{"formula": "Na2AgAuTeSe", "sg": "Pmm2", "xc": "r2SCAN meta-GGA", "Na₂Ag₂TeSe–Na₂Au₂TeSe mixing energy (P4mm endmembers as reference) [meV per atom]": -8.815}